First-principles data

| Formula | Space group | Case | Theory | Specific surface energy [J/m^2] |
|---|---|---|---|---|
| chalcopyrite CuAlS2 | I-42d | (110) surface, 5.7 Å film | MACE-MPA-0 (machine-learned potential) | 0.5 |
| Pb<sub>3</sub>S<sub>2</sub>Se | P-3m1 | (11-20) face, 6.3 Å slab | DFT (LDA) | 0.7 |